Crystal	Symmetry	Case	Functional	Remark	Result
φ-AgIn2	I4/mcm, #140	-	SG4	doubtful	electronic density of states near the Fermi level (within about 0.4 eV) 0.356 states/eV per atom
HfWN	P3m1	-	r2SCAN meta-GGA	-	electronic density of states near the Fermi level (within about 0.4 eV) 0.357 states/eV per atom
Au4CuGa2	Pbam	-	vdW-DF-cx	-	electronic density of states near the Fermi level (within about 0.4 eV) 0.293 states/eV per atom
ordered Ta0.5Nb0.5Zn	P4mm, #99	-	optB88-vdW	-	electronic density of states near the Fermi level (within about 0.4 eV) 0.823 states/eV per atom; ΔE_mix vs. P4/nmm TaZn and P4/nmm NbZn -0.468 meV per atom
(11-20)-oriented Li2YO6I surface	R-3, #148	film thickness 10.3 Å	HSE06 hybrid DFT	-	⟨dNN⟩ 1.880 angstrom; film thickness (nucleus to nucleus) 9.542 angstrom; shortest interatomic distance 1.770 angstrom
(101)-oriented Sr3Au2Sn surface	P4/mmm, #123	film thickness 7.2 Å	DFT (PBEsol)	-	electronic density of states near the Fermi level (within about 0.2 eV) 0.441 states/eV per atom
Fe6PdNi5	Cmmm, #65	-	HSE12s	doubtful: the cells may be in different spin or electronic states, so their differences needn't come from the stated change	degree of spin polarisation around EF -51.24 %; maximum atom-resolved spin moment 3.461 Bohr magnetons
Rb6AlSb3	P2_1/m, #11	neutral antimony vacancy (8-fold site), 40 atoms per supercell	r2SCAN meta-GGA	-	total spin moment per cell 1 Bohr magnetons; maximum atom-resolved spin moment 0.182 Bohr magnetons
MnPd2Ga	-	(100) slab, t_film ≈ 8 Å, surface ∥ parent {110}_tet, Al replacing the outermost Ga	DFT (PBEsol)	-	maximum atom-resolved spin moment 4.211 Bohr magnetons
CsRbCdPb	Ama2, #40	-	TPSS	doubtful: it includes the strain energy of another functional's geometry	ΔE_mix vs. Cmcm Cs2CdPb and Cmcm Rb2CdPb 1.986 meV per atom
NbRhCo2	P4/mmm, #123	substitutional iron on the rhodium site, substituted fraction x = 1/8	r2SCAN meta-GGA	doubtful: the cells may differ in a second way, such as a distortion that only some of them made, so their differences needn't come from the stated change	electronic density of states near the Fermi level (within about 0.4 eV) 0.671 states/eV per atom
YAl4Sn	F-43m, #216	neutral tin vacancy, 48-site supercell, all Δμ = 0 relative to the elemental phases	HSE06 hybrid DFT	doubtful: it includes the strain energy of another functional's geometry	formation energy 1.0 eV
AgAlSe2O8	C2/m	Ta substituting for Se, 1 in 8	r2SCAN+D3(BJ)	-	total spin moment per cell 1 Bohr magnetons; maximum atom-resolved spin moment 0.372 Bohr magnetons
LaYZnAl	F-43m	neutral La vacancy, 32-atom cell	DFT-LDA	-	electronic density of states near the Fermi level (within about 0.4 eV) 0.793 states/eV per atom
HfPTe	C2/m, #12	neutral hafnium vacancy, 30-site supercell, all Δμ = 0 relative to the elemental phases	r2SCAN+SOC	doubtful: it includes the strain energy of another functional's geometry	formation energy 4.9 eV
BiNbO4	P-1	Ru substituting for Nb (site 1 of 2), 1 in 4	BEEF-vdW	-	total spin moment per cell 3 Bohr magnetons; maximum atom-resolved spin moment 1.829 Bohr magnetons